orthorhombic intermetallic CaNiIn4 (Cmcm), (010)-oriented single crystal, current in the (010) plane at 90° to [100], completely diffuse boundary scattering at the surfaces | r2SCAN + a Boltzmann size-effect model (remark: not checked against measurements; its bulk resistivity comes from a calculation that missed its lab check) | thin-film resistivity at 295 K and 5 nm thickness 28.1 micro-ohm cm | thin-film resistivity at 295 K and 10 nm thickness 21.6 micro-ohm cm | thin-film resistivity at 295 K and 20 nm thickness 18.1 micro-ohm cm